Computed values

crystal; case; functional; remark; result
(101) surface of α-cristobalite SiO2 with 4.9 Q³ silanols/nm²; band of the Hf-O stretch of OH bonded to Hf (one mode per cell) at the reacting site after the step O-HfCl3* + H2O → O-HfCl2(OH)* + HCl (earlier: HfCl4 binds at O-H and loses Cl as HCl), in-plane cell area of 1.6 nm²; r²SCAN+rVV10; the product may have lower forms; "mean length of the stretching bonds 1.992 Å; Cartesian force constant between the bond's two atoms (along the bond) 16.7 eV/Å²"
otherwise hydrogen-covered silicon (110) face; "band of the Si-Si stretch of SiH3 bonded to Si (mixed with the motion of the slab's own bonds; one mode per cell) at the reacting site after the step SiH4(g) → SiH3* + H* (at two bonded surface atoms (bare Si and bare Si)), in-plane cell area of 1.3 nm²"; r²SCAN+rVV10; the product may have lower forms; "mean length of the stretching bonds 2.354 Å; Cartesian force constant between the bond's two atoms (along the bond) 8.4 eV/Å²"
β-Si3N4(0001) covered with NH2 (6.0 nm⁻²) and NH (6.0 nm⁻²); "band of the C-H stretch of CH3 bonded to N (the lower in wavenumber of 2 such; 2 modes per cell) at the reacting site after the step N-H* + SiMe3(NMe2) → N-SiMe2(NMe2)* + CH4, in-plane cell area of 1.5 nm²"; GGA-PBEsol; the product may have lower forms; mean length of the stretching bonds 1.114 Å